r²SCAN molecular dynamics gives one impact of a neutral 25 eV Xe atom on bare Si(100), with buckled dimers (p(2×2)) (incident along the normal, aimed at a point 0.1 Å from the highest Si atom, on a line that passes 0.10 Å from Si at the top and 1.82 Å from Si 1.4 Å below the top, slab at 0 K) (remark: not checked against measurements; the slab is thin for this impact; one trajectory, not a mean) a kinetic energy of the reflected Xe of 3.41 eV, a share of its energy that the reflected Xe keeps of 13.7 %, an exit angle of the reflected Xe (from the normal) of 4 degrees and a scattering angle of the reflected Xe (from its incident direction) of 176 degrees.